A Sc dopant on a Hf site in HfO2 (hafnium oxide) in Pca2_1, no. 29 (charge 0, spin 1/2, about C1 symmetry, nucleus: O with 1 Sc at 2.16 Å and 2 Hf at 2.24 to 2.25 Å, with the most spin) was studied in HSE (remark: a lower, rearranged state exists; the electron may be partly the host's own), where its ¹⁷O A-tensor eigenvalue of smallest magnitude equals 74.9 MHz, its ¹⁷O A-tensor eigenvalue of intermediate magnitude equals 75.9 MHz, its ¹⁷O principal hyperfine coupling constant (largest in magnitude) equals -293 MHz and its A_iso^core(¹⁷O) equals 105 MHz.